DFT results

1. the reaction MoF6* + SiH3* → MoF5* + SiH3F* on Si-terminated hexagonal MoSi2(10-11): r²SCAN+rVV10//rev-vdW-DF2 (remark: this method puts whole depositions too far uphill; the surface itself rearranges) reaction energy with each species adsorbed separately -0.09 eV
2. amorphous Si3N4, surface groups: 4.3 NH2/nm² + 4.3 NH/nm², reaction N-[C3H7Cl2Si]* + MoCl5 → N-MoCl4* + [C3H7Cl2Si]Cl at a full inhibitor layer of trichloro(propyl)silane (bound by Si(nPr)Cl3 + H* → SiC3H7Cl2* + HCl; 2.6 per nm²), less one molecule per cell,, cell footprint 1.16 nm²: HSE06-D3(BJ)//r²SCAN+rVV10 (remark: not checked against measurements; its edge-sharing tetrahedra may be unusually reactive; one patch of a glass that a learned potential made; the separated products may be too high; the slab has a lower form) ΔE_rxn (separated reactants → separated products) -1.99 eV
3. amorphous SiO2 with 4.1 OH/nm², reaction O-H* + Si3H8 → O-SiH2(SiH3)* + SiH4, cell footprint 1.45 nm²: rev-vdW-DF2//r²SCAN+rVV10 (remark: not checked against measurements; one patch of a glass that a learned potential made; the slab has a lower form) reaction energy from the separated reactants to the adsorbed products -1.19 eV, ΔE_rxn (separated reactants → separated products) -1.08 eV, desorption energy of the gaseous by-product 0.11 eV
4. bare TiN(100), reaction Mo(NMe2)4 → C8H23MoN4* + H* (by C-H scission, on the surface's metal atoms; Mo(NMe2)4 = tetrakis(dimethylamido)molybdenum) at a full inhibitor layer of aniline (bound by aniline → C6H6N* + ½ H2; 4.5 per nm²), less one molecule per cell,, 1.78 nm² cell: rev-vdW-DF2//r²SCAN+rVV10 (remark: not checked against measurements; other bonds change too) reaction energy from the separated reactants to the adsorbed products 0.63 eV
5. otherwise clean (2×1)-Si(001) with a lone C atom right below the active site, reaction H* + H* → H2(g) (recombinative desorption) at neighbouring atoms of two dimers in one row (Si-H and Si-H), cell cross-section 2.36 nm² parallel to the surface: r²SCAN+rVV10 (remark: not checked against measurements; a bare dimer is flat rather than buckled in some state; a state with two lone dangling bonds may have a lower, spin-polarized form) energy of reaction to the separated products 2.24 eV, reaction energy, final state = products on the surface before desorption 2.21 eV, desorption energy of the gaseous product 0.04 eV
6. RuCl2(CO)3(ads) → RuCl2(CO)2(ads) + CO(ads) on RuAl(100) with Al termination: optB88-vdW//rev-vdW-DF2 (remark: this method puts whole depositions too far uphill) reaction energy with each species adsorbed separately -0.11 eV
7. Si0.5Ge0.5(100), with OH on each dimer's Si and H on its Ge, on alternate sides of the row, reaction O-H* + Hf(NMe2)4 → O-Hf(NMe2)3* + HNMe2 (first ligand exchange), 1.22 nm² cell: r²SCAN+rVV10 (remark: not checked against measurements; one random arrangement of the alloy) ΔE_rxn from the separated reactants to the separated products -1.52 eV, reaction energy from separated reactants to adsorbed products, before desorption -2.46 eV, desorption energy of the gaseous product 0.94 eV
8. loss of one H atom from adsorbed RuO(OH) to the Ru(0001) surface, leaving RuO2* and H*: RPBE//rev-vdW-DF2 (remark: this method puts whole depositions too far uphill) reaction energy with each species adsorbed separately 0.18 eV
9. loss of one O atom from adsorbed HCOOH to the Cu(111) surface, leaving CHOH* and O*: rev-vdW-DF2 (remark: not checked against measurements) reaction energy with each species adsorbed separately 1.61 eV
10. surface reaction P2_ads → 2 P_ads at the Al/Co-terminated (110) surface of CoAl: RPBE//rev-vdW-DF2 (remark: not checked against measurements) reaction energy with each species adsorbed separately -0.72 eV
11. H loss from SiHN(C(CH3)(NCH(CH3)2))(CH(CH3)2)* on Co(0001) to give SiN(C(CH3)(NCH(CH3)2))(CH(CH3)2)* and H*: r²SCAN+rVV10//rev-vdW-DF2 (remark: not checked against measurements; its magnetic state may differ from rev-vdW-DF2's) reaction energy with each species adsorbed separately -0.51 eV
12. the reaction Al(N(CH3)2)F* → Al(N(CH3)2)* + F* on Al-terminated Al3Ti(110): r²SCAN+rVV10//rev-vdW-DF2 (remark: this method puts whole depositions too far uphill) reaction energy with each species adsorbed separately 1.00 eV
13. the reaction CH2C* → CHC* + H* on Si-terminated tetragonal WSi2(112): RPBE//rev-vdW-DF2 (remark: not checked against measurements; the surface itself rearranges) reaction energy with each species adsorbed separately -0.24 eV
14. CH3CO* fragmentation step giving CH3* + CO* on an Ni(111) slab: optB88-vdW//rev-vdW-DF2 (remark: not checked against measurements) reaction energy with each species adsorbed separately -0.60 eV
15. the reaction Al(CH3)3Cl* → Al(CH3)2Cl* + CH3* on Al/Rh-terminated RhAl(110): rev-vdW-DF2 (remark: this method puts whole depositions too far uphill; a pose with a barely broken bond is lower) reaction energy with each species adsorbed separately -0.72 eV
16. the reaction TaNBr2* + H* → TaNBr* + HBr* on N-terminated ε-TaN(10-11): rev-vdW-DF2 (remark: this method puts whole depositions too far uphill) reaction energy with each species adsorbed separately 2.57 eV
17. the reaction PH* → H* + P* on Ni/Si-terminated NiSi(010) (axes b < a < c): r²SCAN+rVV10//rev-vdW-DF2 (remark: not checked against measurements) reaction energy with each species adsorbed separately -0.54 eV
18. reaction iPr-dad* → CH3CH(CH3)NCHCNCH(CH3)CH3* + H* on Co/Si-terminated CoSi(100), iPr-dad: 1,4-diisopropyl-1,4-diazabutadiene: RPBE//rev-vdW-DF2 (remark: not checked against measurements) reaction energy with each species adsorbed separately -0.13 eV
19. clean AlN(000-1)-2×2 with Al adatoms, reaction In(CH3)3(g) → In(CH3)2* + CH3* (dissociative adsorption; In(CH3)2 goes to the N rest atom and CH3 to the Al adatom) at an adatom and the nearest rest atom (bare Al and bare N), 1.00 nm² cell: rev-vdW-DF2//r²SCAN+rVV10 (remark: not checked against measurements) reaction energy ΔE, separated reactants → product, at the most favorable site found -2.26 eV
20. clean (111) facet of Pt, reaction Hf(NMe2)4 → C8H23HfN4* + H* (by C-H scission; Hf(NMe2)4 = tetrakis(dimethylamido)hafnium) at a full inhibitor layer of ethanol (bound by EtOH → C2H5O* + ½ H2; 4.2 per nm²), cell footprint 1.67 nm²: r²SCAN+rVV10 (remark: not checked against measurements; the reference layer relaxed to a lower form) reaction energy from the separated reactants to the adsorbed products -1.46 eV
21. the reaction Al(N(CH3)2)2(iPr-amd)* → Al(N(CH3)2)2* + iPr-amd* on Al/Ni-terminated NiAl(110), iPr-amd: N,N'-diisopropylacetamidinate: RPBE//rev-vdW-DF2 (remark: this method puts whole depositions too far uphill) reaction energy with each species adsorbed separately 0.06 eV
22. hydroxylated ZrO2(-111) in the monoclinic phase, with 4.5 bridging OH/nm², reaction O-H* + HfCl4 → O-HfCl3* + HCl at a full inhibitor layer of trimethoxy(propyl)silane (bound by Si(nPr)(OMe)3 + H* → SiC5H13O2* + CH4O; 2.3 per nm²), less one molecule per cell,, cell footprint 1.33 nm²: rev-vdW-DF2//r²SCAN+rVV10 (remark: not checked against measurements) reaction energy from the separated reactants to the adsorbed products -2.02 eV, ΔE_rxn (separated reactants → separated products) -1.61 eV
23. elementary step HCHO* + * → HCO* + H* on CoSi2(111) with Si termination: rev-vdW-DF2 (remark: not checked against measurements) reaction energy with each species adsorbed separately -0.05 eV
24. CH3NH(ads) → CH3(ads) + NH(ads) on Al3Ta(110) with Al termination: rev-vdW-DF2 (remark: not checked against measurements) reaction energy with each species adsorbed separately -0.28 eV